First-principles data

| Crystal | Space group | Functional | Remark | Result |
|---|---|---|---|---|
| BePb3Sn2Te6 | C2/m | r2SCAN | - | density ρ 7.051 g cm⁻³; avg. NN distance rNN 2.932 angstrom; lattice parameter a 19.69 angstrom; lattice constant b 4.537 angstrom; unit cell dimension c 9.072 angstrom; angle between the a and c axes of the conventional cell 108.3 deg |
| Cu2MnTiS2Se2 | Fmm2 | r2SCAN+rVV10 | not the ground state | largest local magnetic moment (spin contribution) 4.271 μ_B |
| Ca4AsS2Cl | I4/mmm | r2SCAN | - | frequency of the lowest Γ-point optical mode (negative values denote imaginary frequencies) 106.8 cm-1; Tr(κL)/3 at 300 K 9.390 W/(m·K); phonon thermal conductivity perpendicular to the c-axis at 300 K 10.92 W/(m·K); c-axis phonon thermal conductivity κph at T = 300 K 6.322 W/(m·K); Tr(κL)/3 at 300 K with zero isotopic mass variance 9.617 W/(m·K) |
| Cs2PtS2 | Immm | MACE-MPA-0+D3(BJ) (machine-learned potential) | - | E_f -0.99 eV per atom |
| Sn2SiS2Se4 | P3m1 | r2SCAN+D3(BJ) | - | atomic volume 23.5 A^3/atom |
| Hf4InGaO2 | P-6m2 | r2SCAN | - | calculated energy gap 0.00 eV |
| SnGeSi4 | P3m1 | GFN1-xTB (tight binding) | - | atomic volume 23.8 A^3/atom |
| Nb3W | Pm-3n | HISS | - | atomic volume 17.6 A^3/atom |